DFT results

Cu (Fm-3m), Cl-H pair (Cl on Cu's site and interstitial H), 108-site supercell, 3.11 Å apart, sharing 3 host neighbours, H beside 6 Cu | r2SCAN | shortest H-Cu interatomic distance: 1.79 angstrom